Simulation summary

With HSE06 ΔSCF on r²SCAN geometries, we obtain for an In atom (neighbours O at 2.09, 2.11, 2.12, 2.12 and 2.24 Å; nearest metal Zn at 2.98 Å) in a-InGaZnO4 (low density, 4.75 g/cc) (pristine structure from quench run 2) (remark: not checked against measurements; a learned potential made the glass) a core-level In 3d binding-energy shift (relative to its element's mean in the defect-free film) of 0.06 eV.